When the Fe3Ir8 (100) surface (C2/m) (12.2 Å film) is calculated with HISS (remark: doubtful), the work function is 4.81 eV.
When CaNi2Cu4 (I4/mmm) is calculated with mBEEF, the density of states within about 0.2 eV of the Fermi level is 0.528 states/eV per atom.
We ran r2SCAN meta-GGA on V_As⁰ in Ti3AsN (Cmcm) (30-atom cell, from the pure elements) and found that its formation energy is 3.61 eV.
When the (001) surface of Mg4Co (C2/c) (3.9 Å film) is calculated with DFT (PBEsol), the surface energy is 0.94 J/m2.
We ran HSE06 hybrid DFT on the (11-20) surface of LaPbSbO6 (P312) (10.9 Å film) and found that its ionization potential is 7.84 eV.
When La2Nb2O5S2 (I4/mmm) is calculated with DFT (PBEsol), the elastic constant C33 is 211.6 GPa, the elastic constant C44 is 36.95 GPa and the Poisson's ratio (Hill average) is 0.310.
We ran r2SCAN meta-GGA on the Pd6Ag5Bi (010) surface (Cmmm) (18.7 Å film) and found that its work function is 4.58 eV.
We ran optB88-vdW on NbZnGa (P4/nmm) and found that its density of states within about 0.2 eV of the Fermi level is 0.233 states/eV per atom.
We ran DFT (PBEsol) on Na_Pb (next to 6 Se) in ordered PbSe0.4Te0.6 (C2/m) (1 in 15) and found that its substitution energy is -0.49 eV.
We ran LDA (VWN) on the Y2SSe2 (010) surface (Immm) (5.6 Å film) and found that its calculated band gap is 1.61 eV.
When Y2Rh2Zn (Immm) is calculated with DFT-LDA (remark: doubtful: it includes the strain energy of another functional's geometry), the formation energy is -0.76 eV/atom.
We ran r2SCAN+D3(BJ) on Sb substituting for Te (site 1 of 4) in In8Te4Se3S (P3m1) (1 in 12) and found that its lattice constant a is 4.165 Å, its lattice constant c is 34.12 Å, its mean distance from the doped site to its 3 nearest neighbours is 2.782 Å and its change in volume per atom is -0.533 %.
When In3Au2Sb3P2 (C2/m) is calculated with MACE-MPA-0 (machine-learned potential), the bulk modulus is 57 GPa.
When Li_i⁰ in CsMnCrF6 (P312) (27-atom cell) is calculated with vdW-DF-C09, the net spin moment of the cell is 25 μB and the largest spin moment on one atom is 4.585 μB.
We ran DFT (PBEsol) on Mg_Zn in ZnSn2 (I4/mcm) (1 in 8) and found that its substitution energy is -0.29 eV.
We ran r2SCAN meta-GGA on AgFeI4 (I-4) (remark: not the ground state) and found that its calculated widest gap near the Fermi level is 0.708 eV and its calculated gap between filled and empty levels is 0.708 eV.